Simulation summary

gas-phase ligand-exchange reaction SnCl2 + Ga(CH3)3 → Sn(CH3)Cl + Ga(CH3)2Cl
functional: collision-limit rate theory on ωB97M-V//ωB97X-D3(BJ)
remark: not checked against measurements; no saddle was found, and the real rate may be far lower
upper bound on log10 k_HPL at 100 °C (k in cm³/molecule/s): -10.1
upper bound on log10 k_HPL at 200 °C (k in cm³/molecule/s): -9.9
upper bound on log10 k_HPL at 300 °C (k in cm³/molecule/s): -9.8
upper bound on log10 k_HPL at 400 °C (k in cm³/molecule/s): -9.7

gas-phase proton-transfer reaction In(OH)2F + H2O → In(OH)3 + HF
functional: collision-limit rate theory on r2SCAN-D4//ωB97X-D3(BJ)
remark: the same calculation in ωB97M-V missed its lab check on rates; no saddle was found, and the real rate may be far lower
upper bound on log10 k_HPL at 100 °C (k in cm³/molecule/s): -14.6
upper bound on log10 k_HPL at 200 °C (k in cm³/molecule/s): -13.5
upper bound on log10 k_HPL at 300 °C (k in cm³/molecule/s): -12.8
upper bound on log10 k_HPL at 400 °C (k in cm³/molecule/s): -12.3

gas-phase ligand-exchange reaction CuI + SiH(CH3)3 → CuH + SiI(CH3)3
functional: collision-limit rate theory on PW6B95-D3(BJ)//ωB97X-D3(BJ)
remark: not checked against measurements; no saddle was found, and the real rate may be far lower
upper bound on log10 k_HPL at 100 °C (k in cm³/molecule/s): -19.3
upper bound on log10 k_HPL at 200 °C (k in cm³/molecule/s): -17.3
upper bound on log10 k_HPL at 300 °C (k in cm³/molecule/s): -15.9
upper bound on log10 k_HPL at 400 °C (k in cm³/molecule/s): -15.0

gas-phase ligand-exchange reaction HfI4 + Ga(CH3)3 → Hf(CH3)I3 + Ga(CH3)2I
functional: collision-limit rate theory on r2SCAN-D4//ωB97X-D3(BJ)
remark: not checked against measurements; no saddle was found, and the real rate may be far lower
upper bound on log10 k_HPL at 100 °C (k in cm³/molecule/s): -10.2
upper bound on log10 k_HPL at 200 °C (k in cm³/molecule/s): -9.9
upper bound on log10 k_HPL at 300 °C (k in cm³/molecule/s): -9.7
upper bound on log10 k_HPL at 400 °C (k in cm³/molecule/s): -9.6

gas-phase protolysis Cu(P(CH3)3)(acac) + HI → Cu(P(CH3)3)I + Hacac, Hacac: acetylacetone (enol), acac: acetylacetonate
functional: collision theory for hard spheres 5 Å across
remark: not checked against measurements; no saddle was found, and the real rate may be far lower
upper bound on log10 k_HPL at 100 °C (k in cm³/molecule/s): -9.6
upper bound on log10 k_HPL at 200 °C (k in cm³/molecule/s): -9.6
upper bound on log10 k_HPL at 300 °C (k in cm³/molecule/s): -9.5
upper bound on log10 k_HPL at 400 °C (k in cm³/molecule/s): -9.5

gas-phase ligand-exchange reaction ScH2Br + SiH4 → ScH3 + SiH3Br
functional: collision-limit rate theory on r2SCAN-D4//ωB97X-D3(BJ)
remark: not checked against measurements; no saddle was found, and the real rate may be far lower
upper bound on log10 k_HPL at 100 °C (k in cm³/molecule/s): -31.0
upper bound on log10 k_HPL at 200 °C (k in cm³/molecule/s): -26.4
upper bound on log10 k_HPL at 300 °C (k in cm³/molecule/s): -23.4
upper bound on log10 k_HPL at 400 °C (k in cm³/molecule/s): -21.3

vapor-phase oxidative addition (OA) step Co(CO)3 + HBr → CoHBr(CO)3
functional: collision theory for hard spheres 5 Å across
remark: not checked against measurements; no saddle was found, and the real rate may be far lower; may be far slower at low pressure
upper bound on log10 k_HPL at 100 °C (k in cm³/molecule/s): -9.5
upper bound on log10 k_HPL at 200 °C (k in cm³/molecule/s): -9.5
upper bound on log10 k_HPL at 300 °C (k in cm³/molecule/s): -9.4
upper bound on log10 k_HPL at 400 °C (k in cm³/molecule/s): -9.4

the gas-phase protolysis InF3 + CH3CH2OH → In(CH3CH2O)F2 + HF
functional: collision-limit rate theory on CCSD(T)//ωB97X-D3(BJ)
remark: the same calculation in ωB97M-V missed its lab check on rates; no saddle was found, and the real rate may be far lower; the pair may be trapped as a complex
upper bound on log10 k_HPL at 100 °C (k in cm³/molecule/s): -11.1
upper bound on log10 k_HPL at 200 °C (k in cm³/molecule/s): -10.9
upper bound on log10 k_HPL at 300 °C (k in cm³/molecule/s): -10.8
upper bound on log10 k_HPL at 400 °C (k in cm³/molecule/s): -10.6